Calculated properties

PBE predicts that Sn4CuAg11 in Pm, #6 (-1% equibiaxial strain in (001)) (remark: doubtful: the k-mesh, or the interpolation on it, may be too coarse) has an electronic density of states near the Fermi level (within about 0.4 eV) of 0.264 states/eV per atom.
vdW-DF-cx predicts that Sn3TiS8 in Pm, #6 (+1.6% equibiaxial strain in (001)) has an electronic density of states near the Fermi level (within about 0.4 eV) of 0.143 states/eV per atom.
PBEsol gives Ta6CN5 in P2/m, #10 (under 6 GPa pressure) an electronic density of states near the Fermi level (within about 0.4 eV) of 0.370 states/eV per atom.
PBEsol predicts that Al6NiCoRu4 in Cmmm, #65 (+1% equibiaxial strain in (001)) (remark: doubtful) has an electronic density of states near the Fermi level (within about 0.4 eV) of 0.532 states/eV per atom, a spin polarization around the Fermi energy of -8.65 % and a maximum site-projected spin moment of 0.294 μ_B.
PBE gives PbSi3Ge4 in P3m1 an electronic density of states near the Fermi level (within about 0.4 eV) of 0.150 states/eV per atom.
PBE gives HfNiSi2 in Pmm2 an electronic density of states near the Fermi level (within about 0.4 eV) of 0.406 states/eV per atom.
LDA predicts that ordered W0.25Mo0.75N in P-6m2, #187 has an electronic density of states near the Fermi level (within about 0.4 eV) of 0.395 states/eV per atom and an energy relative to the P-3m1 ordering of -0.183 meV/atom.
PBE predicts that W2ReO9 in P-3m1, #164 (-3% strain along the [11-20] axis, no transverse cell relaxation) has an electronic density of states near the Fermi level (within about 0.4 eV) of 0.136 states/eV per atom, a total energy per atom referenced to zero strain of 16.44 meV/atom and a longitudinal stress in uniaxial tension (+) or compression (−) of -12.92 GPa.
r²SCAN predicts that Al6N3P2As in P3m1, #156 has an electronic density of states near the Fermi level (within about 0.4 eV) of 0.042 states/eV per atom.
PBEsol predicts that Ni3N4 in Fd-3m, #227 (lattice fixed to that of Ni3O4) has an electronic density of states near the Fermi level (within about 0.4 eV) of 0.584 states/eV per atom, a G_VRH of 78.90 GPa, an aggregate Young's modulus Y (VRH) of 211.1 GPa, a C11 of 302.0 GPa, a C12 of 173.9 GPa and a C44 of 90.70 GPa.
r²SCAN gives Sb3B5N8 in P3m1, #156 (lattice fixed to that of Al3B5N8) an electronic density of states near the Fermi level (within about 0.4 eV) of 0.119 states/eV per atom.
PBE gives Ni5Pt3CoFe3 in Pmm2, #25 (-2.25% equibiaxial strain in (001)) an electronic density of states near the Fermi level (within about 0.4 eV) of 0.882 states/eV per atom, a spin polarization around the Fermi energy of -51.92 %, a maximum site-projected spin moment of 2.974 μ_B, a total energy per atom referenced to zero strain of 11.76 meV/atom and an average of the two in-plane principal stresses (tension taken as positive) of -6.854 GPa.
PBE+D3(BJ) gives Ga2Cu9Au in P3m1, #156 (ε_biax = +1.6% in the (0001) plane, all other strains zero) (remark: doubtful) an electronic density of states near the Fermi level (within about 0.4 eV) of 0.326 states/eV per atom.
r²SCAN predicts that ordered NbW0.5Mo0.5S4 in P3m1, #156 (+3% equibiaxial strain in (0001)) (remark: doubtful) has an electronic density of states near the Fermi level (within about 0.4 eV) of 0.357 states/eV per atom.
LAK predicts that HfNb3Si8 in C222 has an electronic density of states near the Fermi level (within about 0.4 eV) of 0.271 states/eV per atom.
WC gives Cu6SeS5 in P3m1, #156 (shear strain of +3% between the [0001] and [1-100] directions) an electronic density of states near the Fermi level (within about 0.4 eV) of 0.311 states/eV per atom.